* Si(100)-(2×1), with one NH2 and one H on each dimer, and every NH2 on the same side of the row, surface Si atom (bonded to N and 3 Si; 1.7 Å below the surface's top heavy atom; one of 4 alike): HSE06 ΔSCF on r2SCAN+rVV10 geometries EB(Si 2p3/2) (E_vac = 0, calibrated to one experimental line) 104.03 eV, Si 2p3/2 relative binding energy (substrate line set to zero) 0.68 eV
* α-cristobalite SiO2(101) surface with 2.4 OSi(CH3)3 and 2.4 OH groups per nm², surface Si atom (bonded to O and 2 C, and to F of the adsorbate; 1.5 Å below the adsorbate-free surface's top heavy atom) beside reacted XeF2 (split into Xe (with no bond to the surface), F (on Si) and CH3F (with CH3 from the slab, with no bond to the surface)), coverage 0.61 per nm²: PBEsol ΔSCF on r2SCAN+rVV10 geometries (remark: its lab check passed, but had no case like this; one of several forms of this termination; other products may be lower) silicon 2p3/2 ionisation energy referred to the adsorbate-free surface's vacuum level after calibration against a single measured line 106.76 eV, Si 2p3/2 relative binding energy (substrate line set to zero) -0.82 eV